Compound & Space group & Functional & Result \\
\hline
LaNdN2 & R-3m & r2SCAN & effective mass of holes in the a–b plane 0.34 m₀; effective mass of holes in the c direction 0.43 m₀ \\
orthorhombic Sr2TeSe5 & P21212 & r2SCAN+rVV10 & effective mass of holes in the a direction 0.48 m₀; hole eff. mass (b direction) 1.1 m₀; effective mass of holes in the c direction 1.9 m₀ \\
InPuVCl6 & P-31c & r2SCAN+U+rVV10 & effective mass of holes in the c direction 44 m₀ \\
Ruddlesden-Popper SrLa2Al2O7 & I4/mmm & r2SCAN & effective mass of holes in the a–b plane 1.2 m₀; effective mass of holes in the c direction 43 m₀ \\
monoclinic YbSrI4 & P2/m & r2SCAN+rVV10 & hole eff. mass (b direction) 40 m₀ \\
monoclinic MoSr2Li3O6 & C2/m & r2SCAN+U & hole mass along an axis tilted 4° from [101] 27 m₀ \\
C18H22I2N2O7 & C2 & r2SCAN+rVV10 & hole eff. mass (b direction) 4.9 m₀; effective mass of holes in the c direction 12 m₀ \\
trigonal ZnBaAsH & P3m1 & r2SCAN & effective mass of holes in the a–b plane 0.52 m₀; effective mass of holes in the c direction 2.1 m₀ \\
rhombohedral YRbSe2 & R-3m & r2SCAN+rVV10 & effective mass of holes in the a–b plane 0.52 m₀; effective mass of holes in the c direction 3.5 m₀ \\
trigonal SnYNaCl6 & P-31c & r2SCAN+rVV10 & effective mass of holes in the a–b plane 0.77 m₀; effective mass of holes in the c direction 0.76 m₀ \\
SrLa2S2F4 & I4/mmm & r2SCAN & effective mass of holes in the a–b plane 0.53 m₀ \\
monoclinic Mo2InCuO8 & C2/c & r2SCAN & mh* (4° from a*) 1.4 m₀; hole mass 4° off the c-axis 5.1 m₀; hole eff. mass (b direction) 8.3 m₀ \\
monoclinic UPb2K2S6 & C2/m & r2SCAN+rVV10 & hole eff. mass (b direction) 0.63 m₀; effective mass of holes in the a direction 0.76 m₀; hole effective mass perpendicular to the ab plane 13 m₀ \\
hexagonal SmCsS2 & P63/mmc & r2SCAN+rVV10 & effective mass of holes in the a–b plane 0.96 m₀; effective mass of holes in the c direction 10 m₀ \\
monoclinic Hg3FrF7 & C2/m & r2SCAN & hole eff. mass (b direction) 1.7 m₀; effective mass of holes in the c direction 2.5 m₀ \\
tetragonal Yb2Ba3O5Te & P4/mmm & r2SCAN & effective mass of holes in the a–b plane 0.72 m₀ \\
tetragonal WCu2Te4 & I-42m & r2SCAN+rVV10 & effective mass of holes in the a–b plane 0.47 m₀; effective mass of holes in the c direction 3.9 m₀ \\
BaCaBiH & P4/nmm & r2SCAN+rVV10 & effective mass of holes in the a–b plane 1.0 m₀; effective mass of holes in the c direction 3.0 m₀ \\
triclinic PuPbLi2Cl8 & P-1 & r2SCAN+rVV10 & hole mass 3° off the c-axis 0.69 m₀; hole effective mass at 22° from the a axis 4.5 m₀; effective mass of holes at 21° to the ac-plane normal 10 m₀ \\
rhombohedral CuRb4CsSb2 & R-3m & r2SCAN+rVV10 & effective mass of holes in the a–b plane 1.4 m₀; effective mass of holes in the c direction 1.1 m₀ \\
tetragonal Ag2SrBaS2F2 & P4mm & r2SCAN & effective mass of holes in the a–b plane 0.82 m₀; effective mass of holes in the c direction 43 m₀ \\
monoclinic VCeKO5 & C2/c & r2SCAN & effective mass of holes in the c direction 0.68 m₀; hole eff. mass (b direction) 28 m₀ \\
triclinic AgInCr2O8·2H2O & P-1 & r2SCAN & hole mass along an axis tilted 28° from [110] 10 m₀; hole mass mh at 14° off the b-axis 17 m₀; hole eff. mass (16° from ab-plane normal) 27 m₀ \\
monoclinic ZnPSeS2 & C2/m & r2SCAN+rVV10 & effective mass of holes in the a direction 0.48 m₀; hole eff. mass (b direction) 0.51 m₀; hole effective mass perpendicular to the ab plane 8.3 m₀ \\
monoclinic HfRbCsO3 & C2/c & r2SCAN & hole mass 12° off the c-axis 1.2 m₀; mh* (12° from a*) 7.2 m₀ \\
orthorhombic K2CsTeCl & Cmcm & r2SCAN+rVV10 & effective mass of holes in the a direction 0.60 m₀; effective mass of holes in the c direction 19 m₀ \\
tetragonal Ta5LaK2O15 & P4/mbm & r2SCAN & effective mass of holes in the a–b plane 12 m₀; effective mass of holes in the c direction 1.4 m₀ \\
BiFeF6 & R-3 & r2SCAN+U & effective mass of holes in the a–b plane 1.4 m₀; effective mass of holes in the c direction 1.4 m₀ \\
monoclinic VMnBaF7 & C2/c & r2SCAN+U & hole mass 2° off the c-axis 15 m₀ \\
C6H4BrHgNO2 & C2/c & r2SCAN+rVV10 & hole eff. mass (b direction) 4.2 m₀; mh* (5° from a*) 5.4 m₀; hole mass 5° off the c-axis 18 m₀ \\
Ba5Nb4O15 & P-3m1 & r2SCAN & effective mass of holes in the a–b plane 3.8 m₀; effective mass of holes in the c direction 22 m₀ \\
triclinic RuInCu2O6 & P-1 & r2SCAN & hole mass along an axis tilted 17° from [101] 2.4 m₀; mh* (28° from a*) 4.0 m₀; effective mass of holes at 27° to the ac-plane normal 12 m₀ \\